DFT results

With r²SCAN, we obtain for orthorhombic SrSn (space group No. 63) a 5s orbital population per Sn atom (occupied states) of 1.6, a normalized first moment of the occupied Sn 5s projected density of states about E_F of -7.46 eV, a 5p orbital population per Sn atom (occupied states) of 3.6 and a normalized first moment of the occupied Sn 5p projected density of states about E_F of -2.16 eV.
Calculations on VNi14Ga (space group P4/mmm) with r²SCAN yield a 3d orbital population per V atom (occupied states) of 3.9, a normalized first moment of the occupied V 3d projected density of states about E_F of -2.68 eV, a 3d orbital population per Ni atom (occupied states) of 8.8, a normalized first moment of the occupied Ni 3d projected density of states about E_F of -2.28 eV, a 4s orbital population per Ga atom (occupied states) of 1.3 and a normalized first moment of the occupied Ga 4s projected density of states about E_F of -8.07 eV.
With r²SCAN, we obtain for triclinic Ag8CuF6 (space group No. 2) a 4d orbital population per Ag atom (occupied states) of 9.9, a normalized first moment of the occupied Ag 4d projected density of states about E_F of -3.69 eV, a 3d orbital population per Cu atom (occupied states) of 9.2, a normalized first moment of the occupied Cu 3d projected density of states about E_F of -2.98 eV, a 2p orbital population per F atom (occupied states) of 5.7 and a normalized first moment of the occupied F 2p projected density of states about E_F of -5.30 eV.
Calculations on Zr2NiAl8 (space group P4/mmm) with r²SCAN yield a 4d orbital population per Zr atom (occupied states) of 3.5, a normalized first moment of the occupied Zr 4d projected density of states about E_F of -2.79 eV, a 3d orbital population per Ni atom (occupied states) of 8.9, a normalized first moment of the occupied Ni 3d projected density of states about E_F of -3.08 eV, a 3p orbital population per Al atom (occupied states) of 2.1 and a normalized first moment of the occupied Al 3p projected density of states about E_F of -4.04 eV.
With r2SCAN+U+rVV10, we obtain for orthorhombic CrI2F2 (space group No. 65) a 3d orbital population per Cr atom (occupied states) of 4.1, a normalized first moment of the occupied Cr 3d projected density of states about E_F of -4.08 eV, a 5p orbital population per I atom (occupied states) of 5.0, a normalized first moment of the occupied I 5p projected density of states about E_F of -2.85 eV, a 2p orbital population per F atom (occupied states) of 5.6 and a normalized first moment of the occupied F 2p projected density of states about E_F of -6.51 eV.
With r²SCAN, we obtain for tetragonal Mn2ZnGe (space group No. 123) a 4p orbital population per Ge atom (occupied states) of 3.6 and a normalized first moment of the occupied Ge 4p projected density of states about E_F of -3.85 eV.
With r²SCAN, we obtain for tetragonal Zr3TiZn4 (space group No. 123) a 4d orbital population per Zr atom (occupied states) of 3.5, a normalized first moment of the occupied Zr 4d projected density of states about E_F of -1.71 eV, a 3d orbital population per Ti atom (occupied states) of 3.2, a normalized first moment of the occupied Ti 3d projected density of states about E_F of -1.41 eV, a 3d orbital population per Zn atom (occupied states) of 9.9 and a normalized first moment of the occupied Zn 3d projected density of states about E_F of -7.30 eV.
With r²SCAN, we obtain for hexagonal Ta4C2PS (space group No. 187) a 3p orbital population per S atom (occupied states) of 4.6 and a normalized first moment of the occupied S 3p projected density of states about E_F of -6.27 eV.
With r²SCAN, we obtain for orthorhombic Sr3SiP4 (space group No. 62) a 3p orbital population per Si atom (occupied states) of 2.5, a 3p orbital population per P atom (occupied states) of 4.3 and a normalized first moment of the occupied P 3p projected density of states about the VBM of -2.05 eV.
Calculations on triclinic C15H13NO2 (space group No. 2) with r2SCAN+rVV10 yield a 2p orbital population per C atom (occupied states) of 2.8, a normalized first moment of the occupied C 2p projected density of states about the VBM of -4.90 eV, a 1s orbital population per H atom (occupied states) of 0.7, a normalized first moment of the occupied H 1s projected density of states about the VBM of -5.78 eV, a 2p orbital population per O atom (occupied states) of 4.4 and a normalized first moment of the occupied O 2p projected density of states about the VBM of -3.91 eV.
Calculations on rhombohedral Ba2Pt6GaSi (space group No. 166) with r²SCAN yield a 4p orbital population per Ga atom (occupied states) of 2.5, a normalized first moment of the occupied Ga 4p projected density of states about E_F of -3.43 eV, a 3p orbital population per Si atom (occupied states) of 3.0 and a normalized first moment of the occupied Si 3p projected density of states about E_F of -4.38 eV.
Calculations on tetragonal PtCrHfO6 (space group No. 102) with r²SCAN yield a 2p orbital population per O atom (occupied states) of 4.9 and a normalized first moment of the occupied O 2p projected density of states about the VBM of -3.88 eV.
With r²SCAN, we obtain for monoclinic La4Pt3Cu (space group No. 6) a 5d orbital population per La atom (occupied states) of 2.1, a normalized first moment of the occupied La 5d projected density of states about E_F of -2.43 eV, a 4f orbital population per La atom (occupied states) of 0.2, a normalized first moment of the occupied La 4f projected density of states about E_F of -2.42 eV, a 5d orbital population per Pt atom (occupied states) of 8.9 and a normalized first moment of the occupied Pt 5d projected density of states about E_F of -3.44 eV.
Calculations on tetragonal TiGeAs (space group No. 129) with r²SCAN yield a 3d orbital population per Ti atom (occupied states) of 2.9, a normalized first moment of the occupied Ti 3d projected density of states about E_F of -1.77 eV, a 4s orbital population per Ge atom (occupied states) of 1.3, a normalized first moment of the occupied Ge 4s projected density of states about E_F of -8.88 eV, a 4p orbital population per Ge atom (occupied states) of 2.8 and a 4s orbital population per As atom (occupied states) of 1.7.
With r²SCAN, we obtain for tetragonal Nd2NiGa12 (space group No. 125) a 5d orbital population per Nd atom (occupied states) of 2.2, a normalized first moment of the occupied Nd 5d projected density of states about E_F of -2.75 eV, a 3d orbital population per Ni atom (occupied states) of 8.9, a normalized first moment of the occupied Ni 3d projected density of states about E_F of -2.38 eV, a 4s orbital population per Ga atom (occupied states) of 1.0 and a normalized first moment of the occupied Ga 4s projected density of states about E_F of -6.74 eV.
Calculations on cubic CaYPdGa (space group No. 216) with r²SCAN yield a 4p orbital population per Ga atom (occupied states) of 2.7 and a normalized first moment of the occupied Ga 4p projected density of states about E_F of -1.62 eV.
Calculations on monoclinic Am2BN2I (space group No. 11) with r²SCAN yield a 6d orbital population per Am atom (occupied states) of 1.1, a normalized first moment of the occupied Am 6d projected density of states about the VBM of -4.73 eV, a 5f orbital population per Am atom (occupied states) of 6.9, a normalized first moment of the occupied Am 5f projected density of states about the VBM of -0.43 eV, a 2p orbital population per B atom (occupied states) of 1.4 and a normalized first moment of the occupied B 2p projected density of states about the VBM of -5.61 eV.
Calculations on orthorhombic LaEu2PdPt2Pb3 (space group No. 38) with r²SCAN yield a 5d orbital population per La atom (occupied states) of 2.1, a normalized first moment of the occupied La 5d projected density of states about E_F of -2.62 eV, a 4f orbital population per La atom (occupied states) of 0.2, a normalized first moment of the occupied La 4f projected density of states about E_F of -1.99 eV, a 5d orbital population per Eu atom (occupied states) of 1.7 and a normalized first moment of the occupied Eu 5d projected density of states about E_F of -2.96 eV.
With r²SCAN, we obtain for orthorhombic Sc5Sb2P (space group No. 62) a 3d orbital population per Sc atom (occupied states) of 2.0, a normalized first moment of the occupied Sc 3d projected density of states about E_F of -1.78 eV, a 5s orbital population per Sb atom (occupied states) of 1.5, a normalized first moment of the occupied Sb 5s projected density of states about E_F of -10.12 eV, a 5p orbital population per Sb atom (occupied states) of 4.0 and a normalized first moment of the occupied Sb 5p projected density of states about E_F of -3.34 eV.
With r²SCAN, we obtain for monoclinic thorium silicate (space group No. 14) a 2p orbital population per O atom (occupied states) of 4.9 and a normalized first moment of the occupied O 2p projected density of states about the VBM of -2.25 eV.
Calculations on triclinic C4H12Cu3N20 (space group No. 2) with r2SCAN+rVV10 yield a 3d orbital population per Cu atom (occupied states) of 9.3, a normalized first moment of the occupied Cu 3d projected density of states about the VBM of -2.37 eV, a 2p orbital population per C atom (occupied states) of 3.0, a normalized first moment of the occupied C 2p projected density of states about the VBM of -5.57 eV, a 2p orbital population per N atom (occupied states) of 3.3 and a normalized first moment of the occupied N 2p projected density of states about the VBM of -5.37 eV.
Calculations on monoclinic TlAuHfTe3 (space group No. 11) with r2SCAN+rVV10 yield a 6s orbital population per Tl atom (occupied states) of 1.9, a normalized first moment of the occupied Tl 6s projected density of states about the VBM of -5.44 eV, a 6p orbital population per Tl atom (occupied states) of 1.1, a 5d orbital population per Au atom (occupied states) of 9.7, a normalized first moment of the occupied Au 5d projected density of states about the VBM of -4.75 eV and a 5d orbital population per Hf atom (occupied states) of 2.9.
Calculations on monoclinic BiCoPaO5 (space group No. 15) with r2SCAN+U yield a 6s orbital population per Bi atom (occupied states) of 1.8, a normalized first moment of the occupied Bi 6s projected density of states about the VBM of -8.84 eV, a 6p orbital population per Bi atom (occupied states) of 1.2, a normalized first moment of the occupied Bi 6p projected density of states about the VBM of -3.95 eV, a 3d orbital population per Co atom (occupied states) of 7.2 and a normalized first moment of the occupied Co 3d projected density of states about the VBM of -2.55 eV.
Calculations on monoclinic C6H2N6O2 (space group No. 14) with r2SCAN+rVV10 yield a 2p orbital population per N atom (occupied states) of 3.2 and a normalized first moment of the occupied N 2p projected density of states about the VBM of -4.10 eV.